{"formula": "triclinic Ba3MnO4 (barium manganese oxide)", "sg": "P-1, #2", "xc": "r2SCAN+U", "cell volume per atom [A^3/atom]": 18.9}
{"formula": "tetragonal Mn2Rb9Se4Cl5", "sg": "I4/mmm, #139", "xc": "r2SCAN+rVV10", "cell volume per atom [A^3/atom]": 34.7}
{"formula": "Na2[B(OH)4]Cl", "sg": "P4/nmm", "xc": "r2SCAN+rVV10", "crystallographic density D_x [g/cm^3]": 2.17, "E_hull (compound itself excluded from the hull) [meV/atom]": -4, "cohesive energy of the solid [eV/atom]": 4.29, "measured": "density 2.08 g/cm³ (teepleite)"}
{"formula": "tetragonal Tl2CuFeF6 (thallium copper iron fluoride)", "sg": "I4/mmm, #139", "xc": "r2SCAN+U", "formation energy per atom [eV/atom]": -2.10}
{"formula": "NdBiCuO4", "sg": "I4mm", "xc": "vdW-DF3-opt2", "formation energy per atom [eV/atom]": -1.96}
{"formula": "Sr2Ag2InH4", "sg": "Immm", "xc": "r2SCAN", "magnetization M [μB per atom]": 0.05}
{"formula": "tetragonal Gd2MnFeC4 (gadolinium manganese iron carbide)", "sg": "P-4m2, #115", "xc": "r2SCAN", "magnetization M [μB per atom]": 0.00}
{"formula": "monoclinic Li4Ni3AlO8 (lithium nickel aluminum oxide)", "sg": "C2/m, #12", "xc": "r2SCAN", "maximum local magnetic moment [μ_B]": 0.95, "magnetic polarization J [T]": 0.27, "absolute spin polarisation at the Fermi level [%]": 100}
{"formula": "rhombohedral MgTiB2O6", "sg": "R-3, #148", "xc": "r2SCAN", "formation energy per atom [eV/atom]": -2.92}
{"formula": "VMo2S4", "sg": "C2/m", "xc": "r2SCAN", "formation energy per atom [eV/atom]": -0.98}
{"formula": "rhombohedral RhP3H6", "sg": "R-3c, #167", "xc": "r2SCAN", "magnetization M [μB per atom]": 0.00}
{"formula": "LiVN2", "sg": "P41212", "xc": "r2SCAN", "magnetization M [μB per atom]": 0.00}